Simulation summary

interstitial H at the (110) twin boundary in monoclinic HfO2, charge state q = +1, one solute per 1.15 nm² of boundary
functional: HSE06 hybrid DFT
remark: not checked against measurements; no finite-size charge correction
minimum segregation energy over all sites, referenced to an interstitial site in bulk HfO2 (negative = attractive): -0.26 eV